langasite-type Sr3Fe3Si2NbO14, Ga on the Si site (GaSi), site fraction 1/6
functional: DFT-r2SCAN
remark: not the ground state
M_tot per cell: 44 μ_B
maximum site-projected spin moment: 3.866 μ_B